Simulation summary

At the r²SCAN+rVV10 level, tetragonal FePt(101) on trigonal Ta2C(0001) shows a separation work of 5.11 J/m², a closest atomic contact across the interface of 2.55 Å and a ΔΦ (FePt relative to Ta2C) of -0.20 eV.